When gaseous HI (name: hydrogen iodide) is calculated with binary-encounter-Bethe (BEB) theory on G0W0 levels//ωB97X-D3(BJ) (remark: not checked against measurements), the total electron impact ionisation cross-section at 12 eV is 0.562 Å², the total electron impact ionisation cross-section at 15 eV is 1.65 Å², the total electron impact ionisation cross-section at 20 eV is 3.22 Å², the total electron impact ionisation cross-section at 30 eV is 5.00 Å², the total electron impact ionisation cross-section at 50 eV is 5.93 Å² and the total electron impact ionisation cross-section at 70 eV is 5.81 Å².
When gaseous NbF5(py) (name: pentafluoro(pyridine)niobium) is calculated with binary-encounter-Bethe (BEB) theory on G0W0 levels//ωB97X-D3(BJ) (remark: not checked against measurements), the total electron impact ionisation cross-section at 12 eV is 0.181 Å², the total electron impact ionisation cross-section at 15 eV is 1.14 Å², the total electron impact ionisation cross-section at 20 eV is 5.02 Å², the total electron impact ionisation cross-section at 30 eV is 11.9 Å², the total electron impact ionisation cross-section at 50 eV is 18.7 Å² and the total electron impact ionisation cross-section at 70 eV is 21.2 Å².
When gaseous Si(OMe)3(OtBu) (name: (tert-butoxy)trimethoxysilane) is calculated with binary-encounter-Bethe (BEB) theory on G0W0 levels//ωB97X-D3(BJ) (remark: not checked against measurements), the total electron impact ionisation cross-section at 12 eV is 0.446 Å², the total electron impact ionisation cross-section at 15 eV is 2.83 Å², the total electron impact ionisation cross-section at 20 eV is 9.17 Å², the total electron impact ionisation cross-section at 30 eV is 19.0 Å², the total electron impact ionisation cross-section at 50 eV is 27.7 Å² and the total electron impact ionisation cross-section at 70 eV is 30.0 Å².
We ran binary-encounter-Bethe (BEB) theory on G0W0 levels//ωB97X-D3(BJ) on gaseous InCl2(OSiH3) (name: dichloro(siloxo)indium) (remark: not checked against measurements) and found that its total electron impact ionisation cross-section at 12 eV is 0.0756 Å², its total electron impact ionisation cross-section at 15 eV is 1.99 Å², its total electron impact ionisation cross-section at 20 eV is 5.79 Å², its total electron impact ionisation cross-section at 30 eV is 10.9 Å², its total electron impact ionisation cross-section at 50 eV is 15.1 Å² and its total electron impact ionisation cross-section at 70 eV is 16.0 Å².
When gaseous CoCl(OH) (name: chloro(hydroxo)cobalt) is calculated with binary-encounter-Bethe (BEB) theory on G0W0 levels//ωB97X-D3(BJ) (remark: not checked against measurements), the total electron impact ionisation cross-section at 12 eV is 0.106 Å², the total electron impact ionisation cross-section at 15 eV is 1.10 Å², the total electron impact ionisation cross-section at 20 eV is 2.85 Å², the total electron impact ionisation cross-section at 30 eV is 5.34 Å², the total electron impact ionisation cross-section at 50 eV is 7.69 Å² and the total electron impact ionisation cross-section at 70 eV is 8.42 Å².
When gaseous NbCl5(SMe2) (name: pentachloro(dimethyl sulfide)niobium) is calculated with binary-encounter-Bethe (BEB) theory on G0W0 levels//ωB97X-D3(BJ) (remark: not checked against measurements), the total electron impact ionisation cross-section at 12 eV is 0.932 Å², the total electron impact ionisation cross-section at 15 eV is 5.08 Å², the total electron impact ionisation cross-section at 20 eV is 13.0 Å², the total electron impact ionisation cross-section at 30 eV is 23.4 Å², the total electron impact ionisation cross-section at 50 eV is 31.2 Å² and the total electron impact ionisation cross-section at 70 eV is 32.3 Å².
We ran binary-encounter-Bethe (BEB) theory on G0W0 levels//ωB97X-D3(BJ) on gaseous SnH(OMe)3 (name: hydridotrimethoxotin) (remark: not checked against measurements) and found that its total electron impact ionisation cross-section at 12 eV is 0.503 Å², its total electron impact ionisation cross-section at 15 eV is 2.03 Å², its total electron impact ionisation cross-section at 20 eV is 5.93 Å², its total electron impact ionisation cross-section at 30 eV is 11.8 Å², its total electron impact ionisation cross-section at 50 eV is 17.0 Å² and its total electron impact ionisation cross-section at 70 eV is 18.3 Å².